Simulation summary

When Tl$_3$Cd$_8$In$_2$Te$_5$F$_{11}$ (P-4m2, tetragonal) is calculated with derived from HSE06 and from an estimate of the branch point (r²SCAN+rVV10), the shifted branch-point energy relative to the valence band maximum is 0.24 eV.